Compound & Symmetry & System & Method & Result \\
\hline
SrRuIrSi$_2$ & I-4m2 & (1 0 0) surface, thickness t = 10.4 Å & DFT (r2SCAN) & work function φ 3.96 eV \\
Ca6SiGeN6 & R3 & - & vdW-DF3-opt2 & direction-averaged hole mass m$_h$ (harmonic mean) 1.210 m₀ \\